| formula | system | theory | remark | result |
|---|---|---|---|---|
| free-standing (110) film of 8 cation layers cut from zinc blende (F-43m) ZnO | indexed on a 4.5 × 4.5 × 4.5 Å cell, bare | r2SCAN+rVV10 | not checked against measurements | avg. bond length (cation layer no. 1 from the surface, top/bottom avg.) 1.877 angstrom; avg. bond length (cation layer no. 2 from the surface, top/bottom avg.) 1.968 angstrom; avg. bond length (cation layer no. 3 from the surface, top/bottom avg.) 1.972 angstrom; avg. bond length (cation layer no. 4 from the surface, top/bottom avg.) 1.969 angstrom |
| amorphous 1:3:6 indium-gallium-zinc oxide | O atom (bonded to 1 Ga and 2 Zn at 1.83 to 1.96 Å), defect-free, quenched sample 1 | LAK on r2SCAN geometries | such values missed their lab check; a learned potential made the glass | C_Q(¹⁷O) 5.33 MHz |
| (101) surface of α-cristobalite SiO2 with a single-silanol density of 4.9 nm⁻² | C atom (in C5H13O2Si; bonded to 3 H and C) of the adsorbed product of the step O-H* + Si(nPr)(OMe)3 → O-Si(nPr)(OMe)2* + MeOH, coverage 0.61 per nm² | r2SCAN ΔSCF on r2SCAN+rVV10 geometries | its lab check passed, but had no case like this; the product may have lower forms | carbon 1s ionisation energy referred to the adsorbate-free surface's vacuum level after calibration against a single measured line 290.20 eV |
| SiF3I on Si-terminated NiSi2(111) | - | rev-vdW-DF2 | this method missed its lab check | energy of adsorption (negative = exothermic) -0.33 eV; formation energy referenced to gas-phase HF, SiH4, HI and H2 -4.76 eV |
| the reaction Mo((CH3)3CN)2(N(CH3)2)2* → Mo((CH3)3CN)2(CH3NCH2)(N(CH3)2)* + H* on Mo(110) precovered with 9.1 O per nm² | 1.75 nm² cell | harmonic transition-state theory on RPBE//rev-vdW-DF2 | the layer rearranges into a higher form than its reference, and a lower one may exist; the barrier may be too high, as the path starts above the reactants' lowest state; may be too fast, as any rise to the separated fragments isn't counted; the reactant is unbound in this method, so this means little | base-10 logarithm of the forward reaction rate constant in s⁻¹ at 200 °C 9.3; base-10 logarithm of the forward reaction rate constant in s⁻¹ at 300 °C 9.9; base-10 logarithm of the forward reaction rate constant in s⁻¹ at 400 °C 10.4 |
| an isolated pair of neutral Be and Xe atoms | lowest electronic state found | scalar-relativistic r2SCAN | - | HOMO energy at 0.125 Å -2.17 eV; HOMO energy at 0.15 Å -2.38 eV; HOMO energy at 0.2 Å -1.13 eV; HOMO energy at 0.25 Å -1.43 eV; HOMO energy at 0.3 Å -1.31 eV; HOMO energy at 0.35 Å -2.50 eV |
| gas-phase reaction e + NiPr → (CH3)2CN⁺ + H + 2e with rearrangement of the fragment ion | parent molecule: isopropylnitrene | B2GP-PLYP-D3(BJ)//ωB97X-D3(BJ) | not checked against measurements | thermochemical reaction threshold ΔE(0 K) 7.23 eV |
| aqueous cleavage of the Ge-O bond of GeH2(GeH3)-OH (a cluster model of germanium) by F⁻ | 3 further explicit waters, etchant at 1 mol/L, associative path | ωB97M-V/SMD//B3LYP-D4 | this method missed its lab check; the change with temperature is unreliable; rough, as its top isn't a saddle | Gibbs free energy of activation ΔG‡ at 80 °C for the greatest climb from the reactants or any previously reached minimum 88.8 kJ/mol; log10(k_Eyring/s⁻¹) per bond at 80 °C with 1 mol/L etchant -0.3 |
| Cr23C6-type Co23B6 | - | r2SCAN+rVV10//rev-vdW-DF2 | not checked against measurements; a lower electronic state may exist | ΔEf -0.11 eV/atom |
| the reaction SiCl2F2* → SiCl2F* + F* on Si-terminated C54-TiSi2(111) | - | rev-vdW-DF2 | this method missed its lab check; DFT didn't follow the whole path | Ea from the adsorbed reactant 0.67 eV; transition-state energy referenced to the vapour-phase reactant 0.36 eV |
| thermal ALD of CoAl on Al/Co-terminated CoAl(110) from Co(iPr-dad)2, then AlH(CH3)2 | doses: 10 Pa for 2 s then 100 Pa for 10 s, with 5 s purges, iPr-dad: 1,4-diisopropyl-1,4-diazabutadiene | a mean-field microkinetic model on rev-vdW-DF2 (worse than guessing on published processes) | this model missed its lab check; the model has no sink for the precursor's carbon, so any that stays limits growth; no growth of CoAl, with solid C favoured; that may be false, as this functional puts deposition too far uphill | net Al GPC at 100 °C 0.00 atoms/nm²; net Co GPC at 100 °C 0.00 atoms/nm²; net Al GPC at 400 °C 0.034 atoms/nm²; net Co GPC at 400 °C 0.00 atoms/nm² |
| aqueous [SbF6]⁻ | octahedral, singlet | ωB97M-V/SMD//B3LYP-D4 with no outer waters | - | Wiberg index for the antimony–fluorine bond 0.53 |
| Ge–Sn bond cleavage in GeH2(OH)-SnH3 (a cluster model of GeSn) by OH⁻ in aqueous solution | 3 further explicit waters, etchant at 1 mol/L, direct path with no adduct | LC-ωPBE-D3(BJ)/SMD//B3LYP-D4 | this method missed its lab check | G_rel of the reactant complex (RC) at 25 °C, with the infinitely separated reactants set to zero 18.6 kJ/mol; free energy of activation for the first step (Ge–O bond formation with Ge–Sn bond scission and H transfer) measured from the separated reactants at 25 °C 86.0 kJ/mol; Gibbs free energy change from the separated reactants to the bond-cleaved intermediate bearing a new group on the central atom at 25 °C 42.7 kJ/mol; ΔG of TS2 vs. separated reactants (H transfer, 25 °C) 82.6 kJ/mol; relative free energy of the product complex (PC) at 25 °C, with the sum of the isolated reactants set to zero 18.2 kJ/mol |
| elementary step CH3NCH2* → CH3NCH* + H* on the Si-terminated (011) surface of MnP-type RhSi (axes b < a < c) | - | optB88-vdW//rev-vdW-DF2 | not checked against measurements | reaction energy relative to isolated adsorbed species, without coadsorbate interactions -0.02 eV |
| ordinary oxygen site in the vicinity of the interface of amorphous HfO2 on amorphous InGaZnO4 | 1.4 Å into the amorphous InGaZnO4 from interface 1, total charge +1, reaction: O-H → H on another O, sought towards the channel's middle | r2SCAN meta-GGA | one path at one site in one model; the products have a lower arrangement; not checked against measurements | reverse activation energy 0.22 eV; energy of the final state relative to the initial state 0.22 eV |
| SiH2Cl2 adsorbed on the W(110) surface | - | detailed balance with unit sticking on optB88-vdW//rev-vdW-DF2 | the same calculation in rev-vdW-DF2 missed its lab check on binding energies; some starts fell apart, so it may be short-lived | log10 of the desorption rate constant in s⁻¹ at 200 °C -10.0; log10 of the desorption rate constant in s⁻¹ at 300 °C -5.3; log10 of the desorption rate constant in s⁻¹ at 400 °C -2.1 |